DFT results

B2 RuTi (Pm-3m, No. 221)
functional: GGA-PBE
electronic density of states near the Fermi level (within about 0.2 eV): 0.265 states/eV per atom
mean magnitude of the group velocity on the Fermi surface: 6.583 10⁵ m/s

Pd3AgAuIn (P3m1)
functional: LDA (VWN)
electronic density of states near the Fermi level (within about 0.2 eV): 0.365 states/eV per atom

Zr2HfTaGe4 (Pmmm, No. 47), +1% isotropic strain within the (010) plane
functional: optB88-vdW
electronic density of states near the Fermi level (within about 0.2 eV): 0.453 states/eV per atom

Pb2SbF (P4/mmm)
functional: RPBE
electronic density of states near the Fermi level (within about 0.2 eV): 0.284 states/eV per atom
mean magnitude of the group velocity on the Fermi surface: 5.037 10⁵ m/s
Voigt–Reuss–Hill shear modulus: 19.39 GPa
VRH Young's modulus: 50.20 GPa
elastic stiffness coefficient c11: 81.11 GPa
elastic stiffness coefficient c12: 38.85 GPa

Ti3Mn3InP (Amm2, No. 38)
functional: DFT-LDA
electronic density of states near the Fermi level (within about 0.2 eV): 0.795 states/eV per atom
spin polarization near the Fermi level: -7.54 %
maximum local spin moment: 0.316 Bohr magnetons

ScHfCu2 (P4/mmm, No. 123)
functional: GGA-PBEsol
electronic density of states near the Fermi level (within about 0.2 eV): 1.121 states/eV per atom

Ge2ZrNbO6 (Amm2)
functional: SCAN
electronic density of states near the Fermi level (within about 0.2 eV): 0.352 states/eV per atom

VWS2Se2 (P-6m2, No. 187), in the TaWS2Se2 lattice
functional: PBE+D3(BJ)
electronic density of states near the Fermi level (within about 0.2 eV): 0.177 states/eV per atom
spin polarization near the Fermi level: -24.77 %
maximum local spin moment: 0.897 Bohr magnetons

rock-salt TiN
functional: r2SCAN+rVV10
electronic density of states near the Fermi level (within about 0.2 eV): 0.405 states/eV per atom
mean magnitude of the group velocity on the Fermi surface: 7.366 10⁵ m/s

CoCu2Al (P3m1), at 10 GPa
functional: GGA-PBEsol
electronic density of states near the Fermi level (within about 0.2 eV): 0.723 states/eV per atom
mean magnitude of the group velocity on the Fermi surface: 3.226 10⁵ m/s
spin polarization near the Fermi level: -22.53 %
maximum local spin moment: 0.658 Bohr magnetons

PtAu (P-6m2, No. 187)
functional: revPBE
electronic density of states near the Fermi level (within about 0.2 eV): 0.496 states/eV per atom
mean magnitude of the group velocity on the Fermi surface: 7.384 10⁵ m/s

Cu3FeSi4 (R3, No. 146)
functional: GGA-PBE
electronic density of states near the Fermi level (within about 0.2 eV): 0.445 states/eV per atom

IrCo2 (P-3m1, No. 164), [0001] axis strained uniaxially by +1.2%
functional: GGA-PBEsol
remark: not the ground state
electronic density of states near the Fermi level (within about 0.2 eV): 1.318 states/eV per atom
mean magnitude of the group velocity on the Fermi surface: 3.120 10⁵ m/s
spin polarization near the Fermi level: -19.40 %
maximum local spin moment: 1.648 Bohr magnetons
E_strain: 2.116 meV per atom
uniaxial normal stress (compression negative): 4.860 GPa

NaSrTa2O6 (Cmmm), -1% biaxial strain in the (001) plane
functional: DFT-LDA
electronic density of states near the Fermi level (within about 0.2 eV): 0.169 states/eV per atom
E_strain: 2.459 meV per atom
average in-plane stress (σ_xx + σ_yy)/2 (tensile > 0): -2.898 GPa

Sr2ZrFeO6 (Fm-3m, No. 225), [110] axis strained uniaxially by -1.6%
functional: GGA-PBEsol
electronic density of states near the Fermi level (within about 0.2 eV): 0.355 states/eV per atom
spin polarization near the Fermi level: -99.99 %
maximum local spin moment: 1.681 Bohr magnetons

YPbPS (P4/mmm, No. 123), +2.4% isotropic strain within the (001) plane
functional: GGA-PBE
electronic density of states near the Fermi level (within about 0.2 eV): 0.084 states/eV per atom
E_strain: 14.91 meV per atom
average in-plane stress (σ_xx + σ_yy)/2 (tensile > 0): 3.891 GPa

Sr2TiRuO6 (I4/m), +3% uniaxial strain along [001]
functional: GGA-PBE
electronic density of states near the Fermi level (within about 0.2 eV): 0.249 states/eV per atom
spin polarization near the Fermi level: -76.04 %
maximum local spin moment: 1.294 Bohr magnetons

Zr4CrC2N3 (I4/mmm, No. 139), in the Zr4TiC2N3 lattice
functional: r2SCAN meta-GGA
remark: doubtful: two programs disagree under PBEsol
electronic density of states near the Fermi level (within about 0.2 eV): 0.244 states/eV per atom
maximum local spin moment: 3.058 Bohr magnetons

orthorhombic NiGe, [100] axis strained by -2.25%, remaining dimensions unchanged
functional: GGA-PBEsol
electronic density of states near the Fermi level (within about 0.2 eV): 0.297 states/eV per atom
E_strain: 5.704 meV per atom
uniaxial normal stress (compression negative): -6.058 GPa

GeMoO3, two-dimensional crystal
functional: GGA-PBEsol
electronic density of states near the Fermi level (within about 0.2 eV): 0.605 states/eV per atom

AgCu5Pb2 (Amm2)
functional: LAK
electronic density of states near the Fermi level (within about 0.2 eV): 0.285 states/eV per atom

Ti3VC2N2 (Cm, No. 8), -3.6% biaxial strain parallel to (001), zero out-of-plane strain
functional: GGA-PBEsol
electronic density of states near the Fermi level (within about 0.2 eV): 0.381 states/eV per atom
E_strain: 62.09 meV per atom
average in-plane stress (σ_xx + σ_yy)/2 (tensile > 0): -32.20 GPa

SnSi3C2Ge2 (P3m1, No. 156)
functional: rev-vdW-DF2
electronic density of states near the Fermi level (within about 0.2 eV): 0.187 states/eV per atom

hcp Ru, +0.75% isotropic strain within the (0001) plane
functional: optB86b-vdW
electronic density of states near the Fermi level (within about 0.2 eV): 0.796 states/eV per atom
mean magnitude of the group velocity on the Fermi surface: 6.788 10⁵ m/s
E_strain: 3.095 meV per atom
average in-plane stress (σ_xx + σ_yy)/2 (tensile > 0): 4.894 GPa